PtBaS₆ [P1̄], neutral S vacancy defect (Vac(S)) (next to 1 S), simulation box of 24 atoms by HSE06 => theoretical largest gap near E_F 2.235 eV, theoretical ε(lowest unoccupied) − ε(highest occupied) 2.235 eV
ZrY₂CaP₄ [P2/m], neutral Y vacancy defect (Vac(Y)) (site 1 of 2), 32 atoms per supercell, pure elements as reference by LDA (remark: doubtful: it includes the strain energy of another functional's geometry) => energy of formation 6.68 eV
Sn6Se11S [Cm] by r²SCAN+D3(BJ) => ΔH_f -0.45 eV/atom
Al₃Cu [P3̄m1], Si dopant on an Al site (Si(Al)) (site 3 of 7), 8.33% Si doping by r²SCAN+rVV10 => electronic DOS in a window of about ±0.4 eV centered on the Fermi energy 0.351 states/eV per atom
(010) CuHf₂Ge surface [P2₁/m], 3.7 Å thick layer by PBEsol => surface energy σ 2.13 J m⁻²
(101) Ru₅Nb₂Ti₃ surface [P4/mmm], 6.0 Å thick layer by HISS => work function 3.88 eV
δ-SnAu [P6₃/mmc], Bi dopant on an Au site (Bi(Au)), site fraction 1/16 by LAK (remark: doubtful: it includes the strain energy of another functional's geometry) => substitution energy 1.31 eV
Co2ZnSi [Fm-3m], (110) surface, 5.9 Å film by vdW-DF-cx => work function 4.80 eV
Ru₃TiO₈ [P2/m], neutral Ru vacancy defect (Vac(Ru)) (site 1 of 2), simulation box of 48 atoms by HSE06 => electronic DOS in a window of about ±0.4 eV centered on the Fermi energy 0.262 states/eV per atom
LaAl2C2 [P-3m1], neutral La vacancy, 30-atom cell by MS-PBEl => electronic DOS in a window of about ±0.4 eV centered on the Fermi energy 0.176 states/eV per atom
Ag₃Sc₂ [I4/mmm], neutral N interstitial (Nᵢ), simulation box of 25 atoms by r²SCAN+D3(BJ)-ATM+SOC => electronic DOS in a window of about ±0.4 eV centered on the Fermi energy 0.591 states/eV per atom
AlInMg₆ [P4/mmm], Ag dopant on a Mg site (Ag(Mg)) (next to 2 Al, 2 In and 8 Mg), 8.33% Ag doping by HSEsol => electronic DOS in a window of about ±0.4 eV centered on the Fermi energy 0.377 states/eV per atom
InLiSi₂O₆ pyroxene, Zn dopant on an In site (Zn(In)), site fraction 1/4 by PBEsol => substitution energy 2.59 eV
(010) CrCoP₂ surface [P2₁/m], 7.7 Å thick layer by LDA (remark: doubtful) => work function 4.80 eV
Ge₃Si₄ [R3̄m], neutral interstitial Ge (Geᵢ), supercell of 42 atoms, under silicon-rich conditions by HSE06 (remark: doubtful: it includes the strain energy of another functional's geometry) => energy of formation 3.99 eV
(100) Pb₂CsCl₅ surface [Immm], 8.7 Å thick layer by r²SCAN+rVV10 => surface energy σ 0.30 J m⁻²
Hg₃MgSTe₃ [Amm2] by PET-MAD-S 1.6 (machine-learned potential) => θ_D from elastic constants 135.7 K
Ni₄Rh₅ [I4/mmm] by PBEsol => lowest zone-center optical phonon frequency (negative if imaginary) 137.7 cm⁻¹
Sn₂Sc₃LaSr₂O₁₂ [R3] by MACE-MPA-0 (machine-learned potential) => elastic stiffness constant C44 63.34 GPa, maximum phonon frequency at Γ (simulation cell) 693.4 cm⁻¹, formation energy referenced to the R3 phases of SrLa₂SnO₆ and SrSc₂SnO₆ -16.97 meV per atom, Poisson's ratio (Hill) 0.277, v_L (polycrystal) 6.311 km s⁻¹, transverse acoustic velocity v_T in polycrystalline form 3.503 km s⁻¹
Al4CN2O [I-42m] by HSE06 => theoretical largest gap near E_F 3.009 eV, theoretical ε(lowest unoccupied) − ε(highest occupied) 3.009 eV
(100) FeEuO₃ surface [Pnma], 5.3 Å thick layer by HSE06 (remark: not the ground state) => maximum local spin moment 6.046 μ_B
(010) Ag₂MgSiSSe₃ surface [Cm], 12.2 Å thick layer by PBEsol => electron affinity 4.29 eV
chalcopyrite CuBSe₂ [I4̄2d], I dopant on a Se site (I(Se)), site fraction 1/16 by r²SCAN+rVV10 => total magnetization of the cell 1 μ_B, maximum local spin moment 0.234 μ_B
BaSr4O5 [C2/m], (010) surface, 7.3 Å film by r2SCAN => ionization energy 3.11 eV